{"compound": "LiV2O4", "space_group": "Fd-3m", "system": "element: Li", "method": "r²SCAN+U", "average Li binding energy at interstitial sites [eV atom⁻¹]": 2.40, "mean lithium intercalation potential [V]": 2.40, "volume expansion upon Li insertion [%]": 2.3, "energy of the Li-filled structure relative to competing phases [meV atom⁻¹]": 6, "largest linear strain of the host on filling with lithium [%]": 2.0}